- BiK3As6Se12 [P-3], V_As^{0}: r2SCAN+rVV10 change in total supercell magnetisation on introducing a vacancy 1 μB